Relaxed structures from a DFT study of a Ga vacancy near the interface of SiO2 on GaN(1-100)

They can include metastable forms and reference structures, such as a clean host or a free molecule. Learned potentials proposed many of the starting structures, and made any amorphous part.

A periodic cell (Ga79H4N80O70Si35, charge +1), relaxed in r2SCAN:
268
Lattice="12.7344 0 0 0 10.3688 0 -0.7418 0.9081 25.2844" pbc="T T T"
Ga 1.707 2.989 0.2
N 10.917 5.355 0.343
N 1.583 4.892 0.464
N 1.482 10.036 0.503
N 4.617 4.814 0.624
Ga 1.41 8.01 0.586
N 10.831 9.692 0.606
N 7.771 4.534 0.657
Ga 7.795 2.61 0.826
Ga 4.659 2.862 0.782
Ga 7.697 7.945 0.793
Ga 4.569 8.059 0.818
N 4.645 10.014 0.811
N 7.705 9.912 0.92
N 12.654 2.977 1.038
Ga 10.95 7.593 0.961
Ga 12.5 0.064 1.415
Ga 12.559 5.157 1.393
Ga 9.359 5.31 1.54
Ga 2.976 0.296 1.637
N 2.956 2.264 1.553
Ga 6.199 5.379 1.65
Ga 3.03 5.515 1.587
N 12.667 7.288 1.642
Ga 9.37 0.097 1.693
N 6.124 7.32 1.74
N 2.94 7.447 1.669
Ga 6.165 0.235 1.84
N 12.322 2.057 1.789
N 6.181 2.174 1.776
N 9.25 7.263 1.763
O 9.265 2.001 1.862
N 12.505 9.935 3.344
Ga 2.918 2.853 3.422
N 9.345 4.701 3.402
N 12.494 4.746 3.374
N 2.957 4.803 3.401
N 6.15 4.766 3.483
Ga 2.935 8.028 3.502
Ga 12.554 7.965 3.457
N 9.342 9.906 3.527
N 2.946 9.993 3.451
Ga 6.143 2.821 3.575
Ga 9.316 2.771 3.583
Ga 12.406 2.837 3.631
Ga 6.136 7.969 3.564
Ga 9.312 7.953 3.56
N 6.135 9.923 3.608
Ga 1.348 5.414 4.339
Ga 1.333 0.225 4.351
Ga 4.516 0.238 4.44
Ga 10.948 0.172 4.398
N 1.332 2.183 4.356
N 4.497 2.194 4.39
Ga 4.535 5.42 4.393
Ga 7.759 5.384 4.397
Ga 10.93 5.395 4.354
N 10.953 7.34 4.405
N 1.37 7.363 4.432
N 4.513 7.368 4.436
Ga 7.751 0.2 4.465
N 10.87 2.124 4.495
N 7.724 2.153 4.473
N 7.731 7.328 4.47
Ga 1.353 2.817 6.226
Ga 4.527 2.822 6.239
N 1.354 4.77 6.185
N 4.542 4.774 6.223
N 7.747 4.758 6.236
N 10.916 4.761 6.208
N 10.935 9.929 6.234
N 1.35 9.958 6.194
Ga 7.73 2.807 6.297
Ga 10.89 2.808 6.307
Ga 1.363 8.001 6.268
Ga 4.525 8.001 6.28
Ga 7.733 7.984 6.3
Ga 10.947 7.978 6.262
N 7.74 9.935 6.282
N 4.524 9.954 6.254
N 2.937 2.177 7.133
Ga 2.939 5.415 7.141
N 6.12 2.175 7.16
N 9.311 2.164 7.216
N 12.504 2.172 7.156
Ga 6.143 5.406 7.156
Ga 9.336 5.401 7.17
Ga 12.507 5.404 7.153
N 9.351 7.35 7.172
N -0.205 7.355 7.213
N 2.939 7.367 7.214
N 6.12 7.356 7.185
Ga 2.93 10.591 7.159
Ga 6.125 10.587 7.165
Ga 9.342 10.577 7.173
Ga 12.515 10.584 7.162
Ga -0.238 2.818 8.993
Ga 2.946 2.821 8.968
Ga 6.138 2.823 8.998
N -0.233 4.774 8.991
N 2.94 4.777 8.968
N 6.151 4.775 8.992
N 9.335 4.766 9.006
Ga 6.121 8 9.025
Ga 9.356 7.997 9.007
N -0.218 9.948 8.99
N 6.124 9.95 8.984
N 2.939 9.955 8.985
N 9.336 9.951 8.999
Ga 9.314 2.817 9.051
Ga -0.191 8 9.07
Ga 2.941 8.01 9.072
N 1.356 2.163 9.862
N 4.543 2.17 9.871
N 10.917 2.185 9.945
Ga 1.358 5.44 9.915
Ga 4.539 5.426 9.884
Ga 7.748 5.391 9.945
N 7.746 7.343 9.869
Ga 1.365 10.567 9.94
Ga 4.531 10.579 9.915
Ga 7.717 10.609 9.883
Ga 10.931 10.594 9.915
N 7.71 2.196 9.963
Ga 10.918 5.397 9.955
N 4.532 7.376 9.994
N 10.942 7.351 9.957
N 1.388 7.385 10.087
Ga 1.362 2.86 11.644
Ga 4.534 2.835 11.673
N 1.349 4.822 11.723
N 4.544 4.792 11.685
Ga 7.76 8.025 11.655
N 4.516 9.948 11.733
N 10.935 9.943 11.726
N 7.705 9.969 11.679
Ga 7.692 2.823 11.829
Ga 10.924 2.839 11.786
N 7.77 4.765 11.803
N 10.896 4.786 11.802
Ga 10.949 7.996 11.78
N 1.372 9.922 11.759
Ga 4.56 8.014 11.862
Ga 1.402 8.004 12.028
N 2.933 2.216 12.526
N -0.182 2.138 12.616
N 9.32 2.138 12.648
N 6.238 7.326 12.622
Ga 9.312 10.573 12.598
N 6.071 2.131 12.735
Ga 2.969 5.404 12.673
Ga 6.13 5.372 12.66
N 9.312 7.418 12.652
Ga -0.216 10.541 12.692
Ga 6.119 10.539 12.674
Ga 2.944 10.606 12.726
Ga -0.227 5.364 12.756
Ga 9.332 5.44 12.801
N -0.251 7.318 12.914
N 3.09 7.363 13.125
H 9.353 2.406 13.634
Si 0.015 2.754 14.248
Si 2.872 2.849 14.173
O 2.861 4.437 14.173
O 5.954 4.407 14.189
O 6.091 9.535 14.199
O 9.155 9.768 14.196
H 2.861 10.264 14.199
Si 5.732 2.834 14.339
O -0.193 4.339 14.257
Si 6.37 7.962 14.269
Si 9.216 8.173 14.264
O -0.239 9.623 14.272
Si 12.148 8.081 14.519
O 9.492 5.07 14.577
O 1.483 2.275 14.78
O 4.251 2.337 14.831
Si 3.63 7.493 14.906
O 7.828 7.591 14.9
O 5.206 7.083 14.967
O 10.606 7.752 14.95
O 11.602 1.956 15.066
O 6.659 2.179 15.456
O 3.689 8.938 15.695
O 0.186 7.409 15.76
O 2.855 6.465 15.877
Si 9.363 4.788 16.153
O 7.886 4.231 16.473
Si 11.375 2.386 16.605
O 10.395 3.638 16.632
Si 7.291 2.787 16.805
O 8.345 1.63 17.108
O 0.077 2.815 17.197
O 9.597 5.974 17.229
Si 3.907 9.213 17.294
Si 0.13 7.639 17.375
O 10.829 1.165 17.515
Si 2.798 6.46 17.509
O 0.457 9.213 17.567
O 2.832 10.368 17.673
O 1.253 6.624 17.964
O 3.611 7.775 17.994
O 5.304 9.655 18.019
O 6.354 3 18.086
Si 9.382 1.238 18.239
O 3.478 5.167 18.197
O 11.495 7.382 18.17
Si 1.461 10.071 18.484
Si 10.122 6.65 18.589
Si 0.459 2.6 18.749
O 8.967 10.191 18.813
O 0.802 1.053 19.031
O 1.694 3.523 19.072
O 8.964 7.648 19.105
Si 3.154 4.052 19.333
O 9.404 2.4 19.385
O 4.186 2.824 19.351
Si 5.767 2.582 19.516
Si 5.633 9.873 19.617
O 11.979 3.128 19.666
O 1.832 9.118 19.72
Si 8.555 9.02 19.817
O 6.053 1.043 19.858
O 10.426 5.727 19.913
O 6.951 9.023 20.08
Si 10.666 2.575 20.397
O 4.324 9.564 20.552
O 6.413 3.435 20.744
O 11.051 1.048 20.786
O 3.182 4.639 20.833
O 3.345 7.2 20.806
Si 2.933 8.747 20.817
O 8.186 5.362 21.202
O 9.473 9.256 21.162
Si 9.804 5.239 21.326
O 5.506 5.829 21.308
O 10.243 3.672 21.529
Si 3.892 5.887 21.521
Si 6.719 4.78 21.569
Si 10.813 10.067 21.616
O 12.061 9.014 21.689
O 2.075 8.956 22.178
O 10.348 6.108 22.657
Si 0.583 9.213 22.735
O 0.406 10.811 23.019
O 3.424 5.834 23.091
O 10.592 10.707 23.103
O 6.748 4.593 23.201
O 8.176 6.703 23.834
O 8.145 10.512 23.822
O 2.733 11.187 23.792
O 5.507 11.065 23.881
Si 9.766 6.78 24.026
Si 1.191 1.231 24.147
O 0.954 2.809 24.076
O 5.612 6.755 24.107
O 0.383 8.394 24.128
Si 6.902 5.827 24.228
Si 9.658 10.161 24.238
O 9.956 8.483 24.263
Si 4.028 6.61 24.363
Si 6.97 1 24.539
Si 4.104 1.279 24.481
O 4.171 2.879 24.516
O 3.476 8.092 24.543
O 7.394 2.535 24.629
H 6.915 8.569 24.596
H 0.84 6.338 24.876

A periodic cell (Ga79H4N80O70Si35, net moment 1 μB), relaxed in r2SCAN:
268
Lattice="12.7344 0 0 0 10.3688 0 -0.7418 0.9081 25.2844" pbc="T T T"
N 10.917 5.359 0.366
Ga 1.389 8.044 0.615
N 10.711 9.632 0.553
N 1.464 10.003 0.644
N 7.742 4.5 0.666
N 1.401 4.696 0.712
N 4.555 4.779 0.653
Ga 7.721 2.57 0.813
Ga 4.569 2.829 0.826
Ga 7.659 7.916 0.812
Ga 4.524 8.004 0.829
N 4.606 9.96 0.832
N 7.652 9.878 0.914
Ga 1.262 2.734 1
Ga 10.882 7.692 0.962
Ga 12.431 0.233 1.475
Ga 9.347 5.294 1.534
Ga 12.52 5.418 1.465
Ga 2.956 5.433 1.622
N 12.609 7.37 1.647
Ga 9.342 0.086 1.661
Ga 2.981 0.23 1.733
N 3.015 2.167 1.738
Ga 6.164 5.338 1.662
N 2.898 7.378 1.688
Ga 6.13 0.209 1.849
O 9.218 1.984 1.815
N 6.141 2.147 1.805
N 9.213 7.238 1.774
N 6.088 7.278 1.752
Ga 12.626 2.776 3.246
N 12.51 4.771 3.338
N 9.359 4.684 3.394
N 12.544 9.911 3.409
Ga 9.384 2.749 3.527
Ga 3.004 2.802 3.544
N 6.166 4.736 3.5
N 2.984 4.761 3.458
Ga 2.942 7.976 3.525
Ga 12.56 7.976 3.486
N 2.98 9.927 3.532
N 9.364 9.897 3.51
Ga 6.186 2.789 3.592
Ga 6.14 7.942 3.57
Ga 9.318 7.944 3.56
N 6.155 9.894 3.622
N 11.029 2.149 4.313
Ga 1.356 5.38 4.349
Ga 10.956 5.364 4.331
Ga 1.361 0.213 4.387
Ga 10.988 0.192 4.36
N 1.39 2.161 4.404
Ga 4.558 5.393 4.414
Ga 7.782 5.364 4.386
N 1.373 7.328 4.45
N 10.954 7.32 4.405
Ga 4.552 0.201 4.478
Ga 7.782 0.184 4.452
N 7.795 2.136 4.462
N 4.585 2.153 4.473
N 4.53 7.336 4.46
N 7.739 7.309 4.475
Ga 1.375 2.799 6.221
Ga 10.975 2.791 6.179
N 7.773 4.746 6.234
N 10.946 4.746 6.188
N 1.373 4.754 6.203
Ga 10.964 7.978 6.242
N 1.381 9.937 6.232
N 10.957 9.934 6.215
Ga 4.576 2.804 6.284
Ga 7.781 2.794 6.277
N 4.571 4.756 6.252
Ga 1.383 7.984 6.273
Ga 4.546 7.981 6.293
Ga 7.754 7.971 6.295
N 4.558 9.93 6.294
N 7.769 9.922 6.28
N -0.209 2.159 7.146
Ga -0.21 5.394 7.142
Ga 2.959 5.399 7.144
Ga 9.371 5.386 7.147
N 2.968 2.165 7.154
N 6.183 2.162 7.178
N 9.389 2.163 7.158
Ga 6.176 5.394 7.157
N -0.195 7.347 7.214
N 2.958 7.35 7.227
N 6.147 7.343 7.195
N 9.375 7.339 7.168
Ga -0.2 10.573 7.154
Ga 2.958 10.581 7.172
Ga 6.164 10.575 7.171
Ga 9.377 10.576 7.151
Ga -0.219 2.812 8.969
Ga 2.97 2.814 8.97
Ga 6.178 2.817 8.999
Ga 9.361 2.81 9.002
N -0.212 4.769 8.988
N 2.961 4.77 8.979
N 6.178 4.769 9
N 9.363 4.76 8.993
Ga 6.147 7.994 9.024
Ga 9.38 7.994 8.992
N -0.199 9.942 8.991
N 2.965 9.947 9.003
N 6.155 9.942 8.996
N 9.361 9.949 8.988
Ga -0.173 7.995 9.06
Ga 2.963 8.004 9.072
N 1.373 2.16 9.857
N 4.575 2.167 9.87
N 7.759 2.193 9.948
N 10.942 2.18 9.936
Ga 1.376 5.436 9.909
Ga 4.563 5.423 9.878
Ga 7.779 5.387 9.931
Ga 10.94 5.394 9.942
N 7.774 7.34 9.869
Ga 1.384 10.564 9.934
Ga 4.559 10.576 9.914
Ga 7.75 10.607 9.875
Ga 10.953 10.591 9.905
N 10.961 7.347 9.954
N 4.555 7.372 9.997
N 1.405 7.38 10.088
Ga 1.379 2.861 11.631
Ga 7.781 8.027 11.648
Ga 4.554 2.838 11.662
N 1.368 4.823 11.722
N 4.562 4.795 11.684
N 10.954 9.943 11.722
N 4.539 9.95 11.737
N 7.73 9.971 11.677
Ga 7.724 2.824 11.809
Ga 10.944 2.838 11.768
N 7.792 4.766 11.794
N 10.916 4.785 11.795
Ga 10.967 7.996 11.77
N 1.392 9.923 11.759
Ga 4.582 8.016 11.855
Ga 1.419 8.004 12.015
N 2.951 2.22 12.518
N -0.163 2.139 12.607
N 9.345 2.139 12.642
Ga 6.153 5.376 12.645
N 6.26 7.331 12.621
N 9.332 7.419 12.649
Ga 9.335 10.575 12.594
N 6.095 2.138 12.718
Ga -0.209 5.363 12.748
Ga 2.989 5.408 12.668
Ga -0.197 10.541 12.683
Ga 6.143 10.543 12.666
Ga 2.964 10.608 12.718
Ga 9.352 5.44 12.787
N -0.234 7.318 12.909
N 3.11 7.371 13.12
H 9.377 2.414 13.626
Si 0.031 2.754 14.237
Si 2.888 2.853 14.162
O 2.875 4.441 14.17
O 5.966 4.419 14.178
O 6.116 9.543 14.197
O 9.179 9.769 14.194
H 2.88 10.275 14.194
Si 5.748 2.844 14.314
O -0.183 4.338 14.253
Si 6.389 7.969 14.265
Si 9.234 8.174 14.258
O -0.227 9.625 14.266
Si 12.164 8.082 14.508
O 9.493 5.062 14.564
O 1.5 2.28 14.774
O 4.272 2.343 14.816
Si 3.643 7.512 14.897
O 7.846 7.596 14.899
O 10.624 7.749 14.946
O 11.618 1.947 15.048
O 5.219 7.103 14.969
O 6.682 2.193 15.424
O 3.692 8.95 15.701
O 0.203 7.414 15.751
O 2.859 6.482 15.857
Si 9.37 4.783 16.138
O 7.889 4.247 16.479
Si 11.374 2.368 16.585
O 10.395 3.622 16.604
Si 7.271 2.807 16.789
O 8.311 1.643 17.108
O 0.07 2.78 17.196
O 9.622 5.968 17.207
Si 3.907 9.215 17.304
Si 0.138 7.641 17.364
O 10.804 1.148 17.48
Si 2.801 6.463 17.486
O 0.476 9.208 17.569
O 2.834 10.369 17.696
O 1.255 6.615 17.949
O 6.284 3.026 18.032
O 3.616 7.77 17.994
O 5.307 9.662 18.016
O 3.481 5.16 18.147
O 11.493 7.404 18.146
Si 9.368 1.266 18.222
Si 1.466 10.055 18.509
Si 10.112 6.683 18.558
Si 0.463 2.579 18.747
O 8.939 10.239 18.824
O 1.732 3.469 19.018
O 8.931 7.686 19.01
O 0.784 1.03 19.052
O 9.416 2.468 19.321
Si 3.139 4.101 19.331
Si 5.793 2.63 19.509
O 4.215 2.922 19.478
Si 5.637 9.917 19.61
O 12.002 3.144 19.666
O 1.849 9.089 19.73
O 6.083 1.084 19.812
Si 8.544 9.032 19.789
O 10.406 5.8 19.905
O 6.942 9.047 20.078
Si 10.652 2.626 20.365
O 4.317 9.674 20.542
O 6.523 3.458 20.7
O 10.987 1.094 20.768
O 3.03 4.808 20.769
Si 2.933 8.874 20.894
O 3.379 7.347 21.022
O 9.504 9.215 21.104
O 8.163 5.454 21.194
Si 9.78 5.306 21.318
O 5.447 5.779 21.281
O 10.212 3.732 21.473
Si 6.719 4.805 21.558
Si 3.847 5.927 21.562
Si 10.782 10.106 21.6
O -0.634 9.157 21.7
O 2.07 9.265 22.203
O 10.334 6.141 22.652
Si 0.567 9.408 22.802
O 3.402 5.756 23.123
O 10.452 10.717 23.061
O 6.745 4.588 23.177
O 0.276 10.976 23.18
O 8.023 10.471 23.765
O 2.58 1.035 23.891
O 8.161 6.667 23.862
O 5.384 11.003 23.882
Si 9.752 6.777 24.048
O 5.573 6.699 24.122
O 0.394 8.497 24.132
Si 6.882 5.795 24.243
O 9.916 8.466 24.223
Si 9.541 10.129 24.199
N 9.735 3.701 24.287
Si 1.042 1.359 24.367
N 10.485 2.922 24.445
Si 3.986 6.555 24.392
Si 6.861 0.945 24.525
Si 4.026 1.29 24.527
O 3.446 8.047 24.54
O 7.25 2.488 24.604
O 0.677 2.899 24.597
O 4.231 2.877 24.578
H 6.88 8.517 24.617
H 0.713 5.792 24.993

A periodic cell (Ga79H4N80O70Si35, charge -1), relaxed in r2SCAN:
268
Lattice="12.7344 0 0 0 10.3688 0 -0.7418 0.9081 25.2844" pbc="T T T"
N 10.869 5.469 0.332
Ga 1.547 2.919 0.35
N 1.565 4.892 0.434
N 1.49 10.034 0.516
N 7.751 4.541 0.645
N 4.6 4.804 0.626
Ga 1.372 8.024 0.62
N 10.819 9.646 0.594
Ga 7.745 2.61 0.816
Ga 4.602 2.843 0.781
Ga 4.55 8.049 0.831
Ga 7.705 7.956 0.817
N 4.649 9.998 0.832
N 12.511 2.934 0.869
N 7.721 9.918 0.933
Ga 10.971 7.544 0.956
Ga 12.474 4.815 1.27
Ga 12.477 0.139 1.466
Ga 9.338 5.319 1.541
N 2.971 2.233 1.612
Ga 6.175 5.373 1.65
Ga 2.963 5.497 1.573
Ga 9.428 0.128 1.68
Ga 2.961 0.286 1.657
N 6.119 7.313 1.744
N 12.667 7.345 1.666
N 2.936 7.435 1.68
Ga 6.171 0.236 1.843
N 6.146 2.176 1.78
N 9.242 7.261 1.779
N 12.171 1.92 1.852
O 9.158 2.001 1.874
Ga 2.929 2.83 3.443
N 9.347 4.689 3.401
N 12.496 4.677 3.362
N 2.962 4.787 3.406
N 12.517 9.901 3.418
Ga 12.467 2.715 3.5
N 6.155 4.761 3.489
Ga 2.927 8.006 3.505
Ga 12.556 7.954 3.453
N 9.357 9.902 3.528
N 2.957 9.968 3.477
Ga 6.156 2.812 3.573
Ga 9.361 2.752 3.566
Ga 6.141 7.963 3.563
Ga 9.33 7.951 3.558
N 6.147 9.917 3.618
Ga 1.322 5.375 4.302
Ga 10.963 5.351 4.323
Ga 1.338 0.218 4.357
Ga 4.524 0.229 4.439
Ga 10.967 0.177 4.393
N 1.379 2.165 4.418
N 4.526 2.183 4.419
Ga 4.53 5.409 4.382
Ga 7.773 5.376 4.385
N 1.374 7.328 4.448
N 10.954 7.306 4.419
N 4.521 7.357 4.447
Ga 7.773 0.2 4.451
N 10.895 2.117 4.512
N 7.743 2.152 4.479
N 7.737 7.322 4.476
Ga 1.364 2.811 6.226
Ga 4.539 2.814 6.243
N 1.36 4.763 6.196
N 4.55 4.769 6.232
N 7.754 4.755 6.241
N 10.922 4.754 6.218
Ga 10.954 7.965 6.247
N 1.365 9.941 6.223
Ga 7.748 2.801 6.287
Ga 10.913 2.801 6.286
Ga 1.369 7.985 6.258
Ga 4.531 7.994 6.274
Ga 7.742 7.981 6.29
N 4.536 9.947 6.269
N 7.751 9.932 6.287
N 10.939 9.917 6.253
Ga 2.94 5.409 7.129
Ga 6.151 5.403 7.145
Ga 12.514 5.395 7.14
N 2.954 2.172 7.16
N 6.138 2.173 7.175
N 9.325 2.162 7.227
N 12.515 2.163 7.176
Ga 9.348 5.395 7.156
N -0.2 7.346 7.225
N 9.355 7.345 7.182
N 2.949 7.36 7.227
N 6.128 7.354 7.193
Ga 2.938 10.588 7.157
Ga 6.138 10.586 7.157
Ga 9.355 10.576 7.165
Ga 12.523 10.575 7.155
Ga -0.23 2.817 8.987
Ga 2.956 2.821 8.968
Ga 6.149 2.824 8.994
Ga 9.325 2.817 9.042
N -0.226 4.773 9.001
N 2.948 4.779 8.978
N 6.158 4.777 8.999
N 9.341 4.767 9.013
Ga 6.13 8.001 9.017
Ga 9.363 7.998 8.997
N -0.211 9.946 9.003
N 2.951 9.954 9
N 6.134 9.951 8.992
N 9.341 9.952 9.009
Ga -0.186 7.999 9.059
Ga 2.949 8.009 9.064
N 1.365 2.164 9.873
N 4.555 2.172 9.883
Ga 1.364 5.44 9.909
Ga 4.546 5.428 9.877
Ga 7.755 5.394 9.936
Ga 10.925 5.398 9.947
N 7.753 7.346 9.877
Ga 1.373 10.569 9.935
Ga 4.541 10.582 9.912
Ga 7.726 10.612 9.879
Ga 10.938 10.596 9.909
N 7.72 2.199 9.974
N 10.924 2.186 9.956
N 4.54 7.378 10.002
N 10.947 7.352 9.963
N 1.395 7.385 10.095
Ga 1.368 2.865 11.641
Ga 4.541 2.842 11.671
N 1.355 4.828 11.728
N 4.55 4.799 11.69
Ga 7.765 8.032 11.651
N 10.941 9.949 11.732
N 4.524 9.954 11.741
N 7.711 9.976 11.686
Ga 7.7 2.828 11.825
Ga 10.929 2.843 11.781
N 7.775 4.771 11.808
N 10.901 4.791 11.807
Ga 10.953 8.002 11.772
N 1.379 9.928 11.766
Ga 4.568 8.02 11.855
Ga 1.405 8.008 12.013
N 2.94 2.225 12.533
N -0.176 2.144 12.622
N 6.245 7.334 12.629
Ga 9.318 10.58 12.596
N 6.077 2.139 12.742
N 9.327 2.145 12.655
Ga 2.975 5.409 12.669
Ga 6.136 5.379 12.656
N 9.317 7.425 12.656
Ga -0.209 10.546 12.689
Ga 6.125 10.545 12.674
Ga 2.95 10.611 12.724
Ga -0.222 5.368 12.752
Ga 9.337 5.446 12.794
N -0.246 7.324 12.916
N 3.099 7.369 13.128
H 9.36 2.413 13.641
Si 0.02 2.763 14.248
Si 2.876 2.858 14.173
O 2.866 4.446 14.176
O 5.956 4.419 14.193
O 6.101 9.545 14.207
O 9.164 9.776 14.2
H 2.865 10.284 14.201
Si 5.734 2.845 14.337
O -0.19 4.347 14.261
Si 6.376 7.971 14.27
Si 9.222 8.18 14.262
O -0.236 9.631 14.276
Si 12.153 8.087 14.513
O 9.488 5.08 14.577
O 1.487 2.288 14.788
O 4.255 2.35 14.839
Si 3.635 7.501 14.899
O 7.834 7.602 14.906
O 5.213 7.097 14.977
O 10.612 7.76 14.953
O 11.605 1.964 15.067
O 6.661 2.194 15.457
O 3.687 8.945 15.691
O 0.19 7.414 15.758
O 2.857 6.474 15.871
Si 9.362 4.8 16.151
O 7.884 4.248 16.479
Si 11.371 2.393 16.604
O 10.392 3.647 16.627
Si 7.287 2.804 16.807
O 8.345 1.65 17.105
O 0.071 2.821 17.199
O 9.6 5.985 17.225
Si 3.907 9.219 17.29
Si 0.132 7.647 17.371
O 10.822 1.171 17.508
Si 2.801 6.466 17.502
O 0.457 9.221 17.56
O 2.829 10.374 17.664
O 1.256 6.632 17.958
O 3.618 7.778 17.985
O 5.304 9.661 18.01
O 6.341 3.014 18.079
Si 9.378 1.254 18.24
O 3.477 5.168 18.181
O 11.497 7.387 18.165
Si 1.462 10.074 18.483
Si 10.12 6.662 18.59
Si 0.454 2.606 18.752
O 8.945 10.21 18.803
O 0.802 1.057 19.024
O 1.695 3.526 19.053
O 8.963 7.671 19.083
Si 3.149 4.066 19.334
O 9.404 2.425 19.372
O 4.182 2.839 19.355
Si 5.764 2.595 19.518
Si 5.63 9.881 19.614
O 11.977 3.137 19.664
O 1.841 9.112 19.702
O 6.053 1.052 19.837
Si 8.557 9.036 19.817
O 10.414 5.738 19.906
O 6.949 9.031 20.07
Si 10.659 2.59 20.401
O 4.316 9.584 20.537
O 6.415 3.438 20.738
O 11.033 1.059 20.767
O 3.155 4.67 20.818
O 3.352 7.223 20.81
Si 2.926 8.765 20.83
O 9.48 9.269 21.144
O 8.171 5.365 21.169
Si 9.788 5.256 21.33
O 5.49 5.822 21.281
O 10.23 3.689 21.518
Si 3.88 5.902 21.532
Si 6.71 4.788 21.57
Si 10.809 10.093 21.636
O 12.069 9.062 21.689
O 2.062 8.993 22.168
O 10.322 6.13 22.636
Si 0.578 9.268 22.763
O 0.414 10.867 23.029
O 3.408 5.839 23.086
O 10.562 10.748 23.096
O 6.735 4.6 23.189
O 8.142 6.707 23.778
O 8.133 10.52 23.807
O 2.75 11.139 23.8
O 5.505 11.029 23.891
Si 9.728 6.825 24.003
O 1.114 2.831 24.145
O 5.584 6.747 24.082
O 0.38 8.436 24.13
Si 1.22 1.25 24.188
Si 6.883 5.837 24.226
O 9.939 8.499 24.166
Si 9.647 10.165 24.247
Si 4.004 6.601 24.38
Si 4.105 1.25 24.501
O 4.202 2.849 24.531
O 3.468 8.09 24.543
Si 6.964 0.992 24.551
O 7.349 2.539 24.614
H 6.916 8.553 24.622
H 0.852 6.333 24.846
